Computed values

When one Kr atom in amorphous SiO2 with one OH group to six Si (modelled as Si36O75H6) (at one cell's lowest site, centred 3 Å from the nearest atom of the undisturbed glass, closest contact Kr to O 3.15 Å, at rest) is calculated with r2SCAN+rVV10 (remark: the glass is a bond-switching model), the harmonic wavenumber of the guest with the glass held still (highest mode) is 90 cm-1, the harmonic wavenumber of the guest with the glass held still (2nd highest mode) is 50 cm-1 and the harmonic wavenumber of the guest with the glass held still (3rd highest mode) is 50 cm-1. We ran r2SCAN+rVV10 on one H2 molecule in borophosphosilicate glass with three B and two P to 14 Si (modelled as Si28B6P4O75) (at one cell's bottleneck, in a ring of 5 Si, 1 B, 1 P and 7 O atoms, centred 2.27 Å from the nearest atom of the undisturbed glass, closest contact H to O 2.39 Å, at the transition state) (remark: the glass is a bond-switching model; one of the path's saddles is unconfirmed, so the barrier may be too low) and found that its harmonic wavenumber of the guest with the glass held still (highest mode) is 4410 cm-1, its harmonic wavenumber of the guest with the glass held still (2nd highest mode) is 650 cm-1, its harmonic wavenumber of the guest with the glass held still (3rd highest mode) is 530 cm-1, its harmonic wavenumber of the guest with the glass held still (4th highest mode) is 390 cm-1 and its harmonic wavenumber of the guest with the glass held still (5th highest mode) is 220 cm-1. We ran r2SCAN+rVV10 on one CO2 molecule in non-crystalline Si4O5N2 (bottleneck in one glass cell, saddle-point geometry, ring composition 8 Si + 3 N + 5 O, center-to-nearest-atom distance 1.88 Å in the unperturbed host, shortest contact r(C···O) = 2.39 Å) (remark: a learned potential made the glass; for the intact gas, which may also react with the glass) and found that its harmonic wavenumber of the guest with the glass held still (7th highest mode) is 170 cm-1 and its harmonic wavenumber of the guest with the glass held still (8th highest mode) is 160 cm-1. When one CH4 molecule in organosilicate glass (SiCOH) with 25% of its bridges as Si-CH2-Si (Si32C16O48H32 model) (guest stationary in the most stable position of one cell, its centre 3.17 Å from the nearest atom of the empty glass, nearest guest–host pair H–H at 2.69 Å) is calculated with r2SCAN+rVV10 (remark: the glass is a bond-switching model), the harmonic wavenumber of the guest with the glass held still (highest mode) is 3130 cm-1, the harmonic wavenumber of the guest with the glass held still (2nd highest mode) is 3120 cm-1, the harmonic wavenumber of the guest with the glass held still (3rd highest mode) is 3120 cm-1, the harmonic wavenumber of the guest with the glass held still (4th highest mode) is 3000 cm-1, the harmonic wavenumber of the guest with the glass held still (5th highest mode) is 1540 cm-1 and the harmonic wavenumber of the guest with the glass held still (6th highest mode) is 1540 cm-1. We ran r2SCAN+rVV10 on one HCl molecule in amorphous Si42C10O64 cell representing H-free SiOC with 9 at.% C (bottleneck in one glass cell, saddle-point geometry, ring composition 12 Si + 1 C + 11 O, center-to-nearest-atom distance 2.72 Å in the unperturbed host, shortest contact r(H···O) = 1.94 Å) (remark: the glass is a bond-switching model; for the intact gas, which may also react with the glass; the top is approximate, as no saddle converged) and found that its harmonic wavenumber of the guest with the glass held still (highest mode) is 2820 cm-1, its harmonic wavenumber of the guest with the glass held still (2nd highest mode) is 500 cm-1, its harmonic wavenumber of the guest with the glass held still (3rd highest mode) is 340 cm-1, its harmonic wavenumber of the guest with the glass held still (4th highest mode) is 150 cm-1 and its harmonic wavenumber of the guest with the glass held still (5th highest mode) is 100 cm-1. We ran r2SCAN+rVV10 on one HCl molecule in P-doped silica glass (PSG, atomic P/Si = 1/8, Si32P4O74 supercell) (static geometry at the minimum-energy site of one simulation cell, centre 2.96 Å from the closest atom of the guest-free glass, closest contact H···O = 1.76 Å) (remark: the glass is a bond-switching model; for the intact gas, which may also react with the glass) and found that its harmonic wavenumber of the guest with the glass held still (highest mode) is 2360 cm-1, its harmonic wavenumber of the guest with the glass held still (2nd highest mode) is 670 cm-1, its harmonic wavenumber of the guest with the glass held still (3rd highest mode) is 590 cm-1, its harmonic wavenumber of the guest with the glass held still (4th highest mode) is 120 cm-1, its harmonic wavenumber of the guest with the glass held still (5th highest mode) is 100 cm-1 and its harmonic wavenumber of the guest with the glass held still (6th highest mode) is 80 cm-1. We ran r2SCAN+rVV10 on one CO2 molecule in low-k organosilicate glass (SiCOH) with a 1:1 CH3:Si ratio (Si22C22O33H66 supercell) (transition state with closest guest–host pair O···H at 2.51 Å, in one cell's bottleneck centred 1.25 Å from the nearest atom of the glass without the guest) (remark: the glass is a bond-switching model; the gas only turns or shifts at the saddle; one of the path's saddles is unconfirmed, so the barrier may be too low) and found that its harmonic wavenumber of the guest with the glass held still (highest mode) is 2410 cm-1, its harmonic wavenumber of the guest with the glass held still (2nd highest mode) is 1360 cm-1, its harmonic wavenumber of the guest with the glass held still (3rd highest mode) is 640 cm-1, its harmonic wavenumber of the guest with the glass held still (4th highest mode) is 620 cm-1, its harmonic wavenumber of the guest with the glass held still (5th highest mode) is 110 cm-1 and its harmonic wavenumber of the guest with the glass held still (6th highest mode) is 100 cm-1. When one HCl molecule in non-crystalline SiO2 (static geometry at the minimum-energy site of one simulation cell, centre 3.35 Å from the closest atom of the guest-free glass, closest contact H···O = 2.17 Å) is calculated with r2SCAN+rVV10 (remark: a learned potential made the glass), the harmonic wavenumber of the guest with the glass held still (highest mode) is 2820 cm-1, the harmonic wavenumber of the guest with the glass held still (2nd highest mode) is 340 cm-1, the harmonic wavenumber of the guest with the glass held still (3rd highest mode) is 270 cm-1, the harmonic wavenumber of the guest with the glass held still (4th highest mode) is 90 cm-1, the harmonic wavenumber of the guest with the glass held still (5th highest mode) is 70 cm-1 and the harmonic wavenumber of the guest with the glass held still (6th highest mode) is 40 cm-1.